Computed values

crystal & space group & theory & softest optical mode frequency at q = 0 (negative if unstable) [cm⁻¹] & phonon-limited basal-plane resistivity at 300 K [μΩ cm] & ρ$_{ph}$(300 K) along c [μΩ cm] & electron-phonon mass enhancement parameter λ & electronic mean free path ℓ at 300 K [nm] \\
\hline
TiTa$_3$Nb$_4$ intermetallic & P4/mmm, no. 123 & DFT-PBEsol & 87.69 & 30.52 & 28.69 & 1.543 & 1.681 \\